First-principles data

a-In-Ga-O (cation ratio In:Ga = 1:1), In atom (with a share of the trapped electrons; neighbours O at 2.09, 2.18, 2.24 and 2.36 Å; nearest metal In at 2.98 Å; 1.72 Å from the defect) at an O vacancy (charge 0; the missing O was bonded to 3 In; nearest metals In at 1.7 Å, In at 1.9 Å, In at 2.6 Å, Ga at 3.4 Å and Ga at 3.5 Å) by r2SCAN (remark: such values missed their lab check, which had only other elements; a learned potential made the glass) -> ¹¹⁵In nuclear quadrupole coupling constant (C_Q) 299 MHz, quadrupolar asymmetry parameter ηQ 0.41
clean Rh(111), C atom (in C2H6N; bonded to 3 H and N; one of 2 alike) of reacted Ta(NMe2)5 (split into C8H24N4Ta (on Rh) and C2H6N (on Rh)), surface concentration Γ = 1.01 nm⁻² by r2SCAN ΔSCF on r2SCAN+rVV10 geometries (remark: its lab check passed, but had no case like this; other products may be lower) -> C 1s BE (vs. EF, one-point calibration to experiment) 285.23 eV
GaN, F_{i}–Si_{Ga} complex, charge 0, atom: F with 1 Si at 1.79 Å, 2 Ga at 2.02 Å and 5 N at 2.21 to 2.34 Å, part of the defect by r2SCAN -> F Bader charge q (ground state) -0.89 e
gaseous [Hf(OiPr)4]2 by PBE0-D3(BJ) -> molecular dipole 0.52 D, energy of the highest occupied molecular orbital -7.18 eV, calculated HOMO-LUMO energy gap 6.93 eV, zero-point vibrational energy 2062.9 kJ mol⁻¹, S°_298 1160 J/(mol K), harmonic wavenumber of the strongest infrared band 1240 cm⁻¹
clean Ru(0001), reaction Hf(NMe2)4 → C8H23HfN4* + H* (by C-H scission; Hf(NMe2)4 = tetrakis(dimethylamido)hafnium) at a full inhibitor layer of HCOOH (bound by HCOOH → CHO2* + ½ H2; 7.6 per nm²), lateral cell area: 1.57 nm² by optB88-vdW//r2SCAN+rVV10 (remark: not checked against measurements; the inhibitors move aside, over an unknown barrier) -> transition-state energy relative to the separated reactants 0.05 eV, ETS − EIS, with the adsorbed state as initial state (IS) 1.16 eV, ΔETS = ETS(with inhibitor) − ETS(without inhibitor), best site on each surface 2.77 eV, reaction energy with the products still adsorbed, referenced to the separated reactants -0.81 eV
(0001) surface of β-Si3N4 with 6.0 OH and 6.0 NH groups per square nanometre, MoO2Br2 adsorbed, 1.50 nm² supercell, gas pressure 10 Pa by transition-state theory on ωB97M-V//r2SCAN+rVV10 (remark: not checked against measurements; the slab has a lower form) -> log10 of the equilibrium site occupancy (fraction of sites) by the intact molecule at 250 °C, neglecting reactions -7.1
adsorbed N atom on Al3Ta(110) with Al termination, nitrogen coverage of 1.4 nm⁻², most stable position by rev-vdW-DF2 -> N height above the topmost atoms of the clean surface 0.56 Å, shortest d(N–Al) 1.84 Å, shortest d(N–Ta) 2.04 Å, q_Bader(N) -1.92 e
interstitial O in amorphous In2O3, at a site where it rests at charge 0 as a peroxide ion, with O bonded to In at 2.23 Å, In at 2.31 Å, In at 2.49 Å, and O bonded to In at 2.16 Å, In at 2.43 Å, Fermi level at the conduction band minimum, against ½O2 by HSE06 (remark: a learned potential made the glass; not checked against measurements, and a related check on crystals missed; a single hole may be bound too weakly; one site in one model) -> formation energy in charge state -1 1.02 eV
atomic H adsorbed on Al/Ni-terminated NiAl(110) precovered with 2.4 (Cp) per nm², simulation cell of 1.64 nm² in the surface plane by RPBE//rev-vdW-DF2 (remark: the same calculation in rev-vdW-DF2 missed its lab check on clean surfaces; the search may have missed a lower arrangement of the layer; the clean surface's cell may differ in width) -> change in adsorption energy relative to the clean surface (positive = weaker binding) 0.03 eV
alpha-quartz SiO2 (P3221), As on Si's site next to a vacancy of O, net spin 0 μB at charge +1 and 1 μB at charge 0, in a metastable form at charge 0 by DD-r2SCAN (remark: from an extrapolated curve; such values missed their lab check) -> E(q = 0, Req of q = +1) − E(q = 0, Req of q = 0) 4.24 eV
W (Im-3m), Pd on W's site by PBEsol (remark: this method missed its lab check) -> relaxation volume -0.6 Å³, formation energy sensitivity to equibiaxial tensile strain in the (110) plane, ∂E_form/∂ε 15 meV/%, strain coefficient of the formation energy for uniaxial stress along [100], tension positive 6 meV/%
non-crystalline In–Ga–Zn oxide with [In]:[Ga]:[Zn] = 1:3:2, O atom (bonded to 1 Ga and 3 Zn; to 1 Ga and 2 Zn without the defect; 3.96 Å from the defect) at an O vacancy holding two H (charge +2; as one H on metal and a hydroxyl; the missing O was bonded to 1 Ga and 3 Zn; nearest metals Ga at 1.7 Å, Zn at 2.1 Å, Zn at 2.2 Å, Zn at 2.7 Å and Ga at 3.0 Å) by r2SCAN (remark: such values missed their lab check; a learned potential made the glass; includes a lasting rearrangement of the glass; the sign means little, as η is near 1) -> NQCC C_Q for ¹⁷O -2.72 MHz, quadrupolar asymmetry parameter ηQ 0.90
splitting of chemisorbed CH3CH(CH2)CH3 into adsorbed CH3C(CH2)CH3 and a hydrogen adatom on Al-terminated Al3Ti(110) by r2SCAN+rVV10//rev-vdW-DF2 (remark: not checked against measurements) -> energy change of the surface reaction, each species adsorbed on its own 0.34 eV
2-atom Ti cluster on TiN(111) capped by 1 ML F occupying the N sites of the following layer, lowest energy found, reactions with the surface allowed by RPBE (remark: the same calculation in r2SCAN+rVV10 missed its lab check; it reacts with the surface, and a lower structure may well be missing; an idealized termination) -> cluster binding energy per atom vs. separated adatoms on the surface (positive = bound) 0.41 eV, E_form per atom (vs. bulk metal) 1.33 eV, Eb = (E_slab + n E_atom − E_cluster/slab)/n 3.49 eV
hydroxylated α-Al2O3(0001), with 15.3 bridging OH per nm², N atom (in NH2; bonded to 2 H, and to O of the surface; accepting an H bond from O) of reacted NH (turned into NH2 (with H from the slab, on O)), coverage 0.73 per nm² by r2SCAN on r2SCAN+rVV10 geometries (remark: other products may be lower) -> ground-state QTAIM charge of N -0.64 e, Q_Bader of N (final state, incl. core-hole charge) -0.77 e, Bader electron gain ΔN of the adsorbate in response to core ionization (overestimates the transferred charge) 0.55
HfO2 in the orthorhombic Pbcn structure, film constrained in plane to the (111) net of the polar phase, biaxially strained by +3%, in its own energetically favored orientation by r2SCAN+rVV10 (remark: not checked against measurements) -> energy above the polar Pca2_1 film 26.5 meV per formula unit